First-principles data

intermetallic Ti$_6$MoCu (space group Cmmm)
functional: MACE-MPA-0 (machine-learned potential)
volume: 16.1 Å³ per atom

CoC$_4$N$_2$H$_4$Br$_2$ (space group Cmmm)
functional: HSE06 hybrid DFT
net magnetic moment: 0.08 μB per atom

HfPdCdAl (space group F-43m)
functional: MACE-MPA-0 (machine-learned potential)
remark: without LO-TO splitting
highest zone-center phonon frequency: 220 cm⁻¹

MnTe (space group P63/mmc), +2% biaxial strain in the (0001) plane, other dimensions held
functional: HSE06 hybrid DFT
largest spin moment on one atom: 4.352 μB
experimental value: unstrained MnTe (NiAs type, P63/mmc): ordered moment = 5 μB (for Mn)

SrRh2SiGe (space group P4/nmm)
functional: r2SCAN meta-GGA
energy relative to the Cm structure: 91.53 meV/atom

C6HBr2N3O6 (space group C2)
functional: DD-RSH-CAM
computed smallest direct gap: 5.170 eV

Cu$_2$STe (space group R3m), P = 1.5 GPa
functional: r2SCAN meta-GGA
lattice constant a: 3.738 Å
lattice constant c: 60.14 Å
density: 5.888 g/cm³
mean distance to the nearest neighbour: 2.309 Å
shortest distance from S to its first shell of neighbours: 2.183 Å
longest distance from S to its first shell of neighbours: 2.260 Å

titanium cobalt nickel germanide Ti$_4$CoNi$_3$Ge$_4$ (space group I-42m)
functional: PET-OMat-S (machine-learned potential)
remark: without LO-TO splitting
highest zone-center phonon frequency: 296 cm⁻¹

Al$_4$N$_2$AsP (space group P3m1), P = 10 GPa
functional: DFT (PBEsol)
density of states within about 0.2 eV of the Fermi level: 0.213 states/eV per atom

Rb2LaSbTe3S (space group Pm)
functional: r2SCAN+D3(BJ)+SOC
formation energy: -1.26 eV per atom

AlMg$_2$SbN$_4$ (space group Pmn2$_1$), +1.5% uniaxial strain parallel to [001]
functional: HSE06 hybrid DFT
volume: 12.6 Å³ per atom

manganese rhodium germanide Mn$_2$Rh$_3$Ge (space group P6$_3$/mmc)
functional: HSE06 hybrid DFT
remark: not the ground state
formation energy: -0.50 eV per atom

vanadium tungsten silicide VW$_2$Si$_6$ (space group Immm)
functional: DFT (PBEsol)
volume: 13.2 Å³ per atom

titanium phosphide Ti$_3$P (space group I-4)
functional: DFT (PBEsol)
density: 4.851 g/cm³
mean distance to the nearest neighbour: 2.487 Å
lattice constant a: 9.880 Å
lattice constant c: 4.898 Å
mean distance from the Ti site to its first shell of neighbours: 2.833 Å
experimental value: c = 5.017 Å (Fe3P type); Ti3P (P42/n): density = 4.64 g/cm³ (X-ray)

strontium platinum aluminum germanide SrPt$_2$AlGe (space group P4/nmm)
functional: HSE06 hybrid DFT
computed band gap: 0.00 eV

B19 MoRh (space group Pmma), +2% biaxial strain in the (100) plane
functional: AM05
density of states within about 0.2 eV of the Fermi level: 0.864 states/eV per atom
mean Fermi velocity: 4.538 10⁵ m/s

Pt2NiAl3 (space group R3m)
functional: optB86b-vdW
density of states within about 0.2 eV of the Fermi level: 0.474 states/eV per atom

Cu2Tl2SiGeSe8 (space group C2)
functional: SevenNet-0+D3(BJ) (machine-learned potential)
lowest optical phonon at the zone centre (negative if imaginary): 31.23 cm⁻¹

zinc copper tin oxide ZnCuSn$_2$O$_6$ (space group R3)
functional: r2SCAN meta-GGA
density: 6.829 g/cm³
mean distance to the nearest neighbour: 2.024 Å
lattice constant a: 5.267 Å
lattice constant c: 14.04 Å
mean distance from the Cu site to its 3 nearest neighbours: 2.032 Å

Fe$_2$Te$_3$O$_{12}$ (space group P2$_1$/c)
functional: DFT (PBEsol)
remark: not the ground state
mean electron effective mass: 1.60 electron masses

Mg3CdZn3O7 (space group R3m), -1.2% biaxial strain in the (0001) plane
functional: r2SCAN meta-GGA
strain normal to the (0001) plane: 0.859 %

Zn$_4$Ag$_4$ScYSr$_2$ (space group C2/m)
functional: PET-OMat-S (machine-learned potential)
shear modulus (Hill average): 17.18 GPa
Young's modulus (Hill average): 45.97 GPa
Poisson's ratio (Hill average): 0.338
longitudinal speed of sound in a polycrystal: 3.434 km/s
transverse speed of sound in a polycrystal: 1.700 km/s
elastic Debye temperature: 198.8 K

cesium magnesium tin silicide Cs$_4$Mg$_2$SnSi (space group Amm2)
functional: HSE06 hybrid DFT
computed smallest direct gap: 0.670 eV

intermetallic Zr$_2$MnRh (space group P4/mmm), P4/mmm configuration, 33% heteroatomic pairs
functional: r2SCAN meta-GGA
density of states within about 0.4 eV of the Fermi level: 0.392 states/eV per atom